Calculated properties

WC predicts that 4H-silicon carbide (input structure in space group P63mc) (remark: doubtful: it includes the strain energy of another functional's geometry) has an energy relative to the R3m structure of -0.36 meV/atom. DFT-PBE gives alpha-silicon nitride ((0001)-plane biaxial strain: +1.5%) (remark: doubtful) a hole mass (harmonic mean over directions) of 1.348 m_e and an energy relative to the unstrained cell of 6.831 meV/atom. DFT-PBEsol gives molybdenum (Mo) a bulk modulus of 280 GPa. In experiments on it, the bulk modulus is 261 GPa (293 K). DFT-PBE gives CoNiAl2 in P4/mmm a density of states within about 0.2 eV of the Fermi level of 0.551 states/eV per atom and a mean Fermi velocity of 3.879 10⁵ m/s. PET-OMat-S (machine-learned potential) gives FePtPdNi in No. 47 a formation energy of -0.15 eV per atom. PBE+D3(BJ) gives In4P3As in No. 160 ((0001)-plane biaxial strain: -2%) a volume of 25.8 Å³ per atom. PET-OMat-S (machine-learned potential) gives Pr2V2O7 in No. 227 a longitudinal speed of sound in a polycrystal of 6.815 km/s, a transverse speed of sound in a polycrystal of 3.558 km/s and an elastic Debye temperature of 507.1 K. DFT-PBE predicts that LaCu2Sn2 in P4/nmm (+1.5% uniaxial strain along [001]) (remark: doubtful: the k-mesh, or the interpolation on it, may be too coarse) has a density of states within about 0.2 eV of the Fermi level of 0.360 states/eV per atom.